tetragonal Fe$_2$SSe (P4mm, tetragonal), 2D sheet, 3L / rev-vdW-DF2 (remark: doubtful) / average nearest-neighbor distance ⟨d$_{NN}$⟩ 2.194 Å / z$_{max}$ − z$_{min}$ of the atomic positions 13.11 Å / average interlayer distance d 5.248 Å
NiCu$_4$, (001)-oriented film, slab thickness ca. 11 Å, Miller indices {311} in the underlying cubic lattice, Fe substitution at the outermost Cu positions / DFT-PBE / average nearest-neighbor distance ⟨d$_{NN}$⟩ 2.470 Å / z$_{max}$ − z$_{min}$ of the atomic positions 9.469 Å / shortest interatomic distance between a substituted site and the remainder of the film 2.414 Å